DFT results

Compound & System & Functional & Remark & Result \\
\hline
an isolated pair of neutral Br and Zr atoms & lowest electronic state found, head-on collision, by centre-of-mass energy & scalar-relativistic Hartree-Fock & not checked against measurements & distance of closest approach at 1 eV 1.962 Å; distance of closest approach at 3 eV 1.879 Å; distance of closest approach at 10 eV 1.701 Å; distance of closest approach at 30 eV 1.464 Å; distance of closest approach at 100 eV 1.158 Å; distance of closest approach at 300 eV 0.882 Å \\
an isolated pair of neutral Se and Ru atoms & lowest electronic state found, head-on collision, by centre-of-mass energy & scalar-relativistic MP2 & not checked against measurements & distance of closest approach at 30 eV 1.341 Å; distance of closest approach at 100 eV 1.109 Å; distance of closest approach at 300 eV 0.877 Å; distance of closest approach at 1000 eV 0.632 Å; distance of closest approach at 3000 eV 0.4569 Å \\
an isolated pair of neutral Ne and Ga atoms & lowest electronic state found, head-on collision, by centre-of-mass energy & scalar-relativistic Hartree-Fock & not checked against measurements & distance of closest approach at 1 eV 2.035 Å; distance of closest approach at 3 eV 1.667 Å; distance of closest approach at 10 eV 1.342 Å; distance of closest approach at 30 eV 1.102 Å; distance of closest approach at 100 eV 0.862 Å; distance of closest approach at 300 eV 0.634 Å \\
isolated neutral Zr–Te diatomic system & head-on impact, CM-frame energies, lowest electronic state obtained & scalar-relativistic MP2 & not checked against measurements & distance of closest approach at 1 eV 1.962 Å; distance of closest approach at 3 eV 1.902 Å; distance of closest approach at 10 eV 1.760 Å; distance of closest approach at 30 eV 1.543 Å; distance of closest approach at 100 eV 1.237 Å; distance of closest approach at 300 eV 0.957 Å \\
isolated neutral B–S diatomic system & head-on impact, CM-frame energies, lowest electronic state obtained & scalar-relativistic ωB97M-V & not checked against measurements & distance of closest approach at 1000 eV 0.2831 Å; distance of closest approach at 3000 eV 0.1562 Å \\
isolated neutral Ru–Pb diatomic system & head-on impact, CM-frame energies, lowest electronic state obtained & scalar-relativistic PBE0 & not checked against measurements & distance of closest approach at 300 eV 1.000 Å; distance of closest approach at 1000 eV 0.750 Å; distance of closest approach at 3000 eV 0.550 Å \\
isolated neutral Al–As diatomic system & head-on impact, CM-frame energies, lowest electronic state obtained & scalar-relativistic MP2 & not checked against measurements & distance of closest approach at 1 eV 1.743 Å; distance of closest approach at 3 eV 1.644 Å; distance of closest approach at 10 eV 1.452 Å; distance of closest approach at 30 eV 1.203 Å; distance of closest approach at 100 eV 0.912 Å; distance of closest approach at 300 eV 0.692 Å \\
isolated neutral H–Ne diatomic system & head-on impact, CM-frame energies, lowest electronic state obtained & scalar-relativistic MP2 & not checked against measurements & distance of closest approach at 1000 eV 0.0887 Å \\